| Formula | Symmetry | Theory | Mixing enthalpy with respect to F-43m HgS and F-43m CdS [meV per atom] |
|---|---|---|---|
| CdHgS2 | P-4m2 | DFT (r2SCAN) | 3.194 |